r2SCAN+U gives Cu2NiF9 (#5) a ΔE_hull of 58 meV/atom and a density ρ of 3.79 g/cm^3.